First-principles data

neptunium disilicide in C2/c, biaxially strained by +1% in the (010) plane by N12 → calculated band gap 0.0 eV
Ba$_{5}$Bi$_{2}$OSe in P4/mmm by DFT (r2SCAN) → calculated band gap 0.8 eV
Ba$_{4}$Bi$_{2}$S in I4/mmm by mBEEF → calculated band gap 0.9 eV
ordered Sr$_{2}$CaSn$_{0.5}$Ge$_{0.5}$S$_{4}$ in C2/m by N12-SX → calculated band gap 2.6 eV
BaK$_{2}$GeSSe$_{3}$ in P1 by LAK → calculated band gap 2.7 eV
HfTe in P4/nmm, biaxially strained by +3.6% in the (001) plane by HISS → calculated band gap 0.0 eV
Pd$_{5}$Pt in P-62m, fixed Pd$_{5}$Ni cell by HSEsol → calculated band gap 0.0 eV
MgPt$_{2}$Ni in P4/mmm, FM by DFT-LDA → calculated band gap 0.0 eV
K2Na2CuPdS4 in Cm by hybrid DFT (HSE06) → calculated band gap 0.0 eV
molybdenum hexafluoride in Im-3m, at 6 GPa by rev-vdW-DF2 → calculated band gap 4.1 eV
VMo$_{2}$Si$_{3}$C$_{6}$ in P3m1, under uniaxial strain of +3% in the [1-100] direction by DFT (PBEsol) → calculated band gap 0.0 eV
CaSnSb$_{2}$O$_{8}$ in C2/m by vdW-DF-cx → calculated band gap 0.2 eV
ordered In$_{0.25}$Ga$_{0.5}$Al$_{0.25}$As in I-4 by N12-SX → calculated band gap 1.6 eV
Sb$_{2}$GaP$_{2}$As in Immm, at 10 GPa by hybrid DFT (HSE06) → calculated band gap 0.0 eV
alpha-CF4 in C2/c, at 1.5 GPa by DSH → calculated band gap 17.6 eV
CuGeSe2 in R-3m by hybrid DFT (HSE06) → calculated band gap 0.0 eV
La$_{6}$LuGaO in F-43m by hybrid DFT (HSE06) → calculated band gap 0.0 eV
Fe5GaAl2 in P4/mmm by PBEsol+DMFT → calculated band gap 0.0 eV
Co3PtAl2 in Cm by PBEsol+DMFT → calculated band gap 0.0 eV
Cu$_{6}$InGe in P4/mmm by vdW-DF → calculated band gap 0.0 eV
Ba4HgPb2 in R-3m, on the lattice of Sr4HgPb2 by DFT (PBEsol) → calculated band gap 0.0 eV
K$_{2}$ZrTaO$_{6}$ in Fm-3m, (001)-plane biaxial strain: +2.25%, cell clamped out of plane by HSEsol → calculated band gap 0.0 eV
Mg$_{5}$MnS$_{6}$ in C2/m by HSE12s → calculated band gap 3.2 eV
krypton in P6$_{3}$/mmc, at 8 GPa by MS0 → calculated band gap 9.1 eV [observed: Kr (solid, Fm-3m) at ambient pressure: band gap = 11.7 eV]